{"compound": "W₃TaB₄", "space_group": "Pmm2, #25", "method": "r²SCAN", "perceptual lightness L*": 78, "a*": 3, "CIELAB b*": 2, "CIELAB chroma C*": 3}